1. intermetallic Pd4Cu5 (I4/mmm): r2SCAN calculated density 10.44 g cm⁻³, energy above the convex hull of competing phases 42 meV per atom, atomization energy per atom 4.07 eV/atom, D(EF) 0.48 per eV per atom
2. Sc3GeN2 (P63/mmc), (10-10) slab: r2SCAN workfunction 2.94 eV
3. TlAlI4 (P21/c): HSE06 calculated minimum vertical gap between the valence and conduction bands 4.35 eV, calculated band gap with SOC 3.65 eV
4. Zn4Se3S (Pmm2): G0W0 with spin-orbit coupling calculated electronic band gap 2.83 eV
5. titanium telluride Ti5Te (C2/m): PBEsol magnetic moment per atom 0.00 μB/atom
6. ilmenite-type cadmium metagermanate: r2SCAN+rVV10 shear modulus G 62 GPa, Young's modulus (Y) 167 GPa
7. intermetallic LaNiGa2 (Cmmm): r2SCAN atomic volume 19.7 Å³/atom
8. hafnium zirconium carbide HfZr5C4 (C2/m): r2SCAN atomic volume 15.5 Å³/atom
9. intermetallic ThMgIn2 (P4/mmm): r2SCAN shear modulus G 40 GPa, Young's modulus (Y) 100 GPa
10. zirconium nickel silicide Zr2Ni2Si3 (Cmcm): r2SCAN formation energy per atom -0.83 eV/atom
11. Bi2O5 (C2/c), no spin: r2SCAN atomic volume 13.5 Å³/atom
12. bismuth indium sulfide BiInS (C2/m): G₀W₀@r2SCAN one-shot GW band gap 0.87 eV
13. zirconium beryllium silicide Zr2BeSi (Amm2): r2SCAN shear modulus G 99 GPa, Young's modulus (Y) 240 GPa
14. NaScP2S6 (P-31c): a calculation of effective masses (r2SCAN on HSE06's structure, without spin-orbit coupling) electron effective mass for density of states calculations 9.84 m_e, density of states effective mass of holes mdh 6.71 m_e, average effective mass of holes 2.14 m_e, minimum interband spacing to the next-higher band over near-edge electron states 0.00 eV, electron effective mass in the lightest direction 2.53 m_e, effective electron mass mn* in the direction of largest mass 29.13 m_e
15. Cs2SiF6 (cesium hexafluorosilicate) (Fm-3m): r2SCAN+rVV10 bulk elastic modulus 23 GPa
16. orthorhombic lanthanum gallate: fully quasi-harmonic phonons in HSE06 (with r2SCAN's k-mesh correction) full-QHA orientation-averaged linear expansion coefficient αL at 300 K with the HSE06 hybrid functional 7.7 ppm/K; vs experiment: linear thermal expansion coefficient = 10 10⁻⁶/K (orthorhombic perovskite)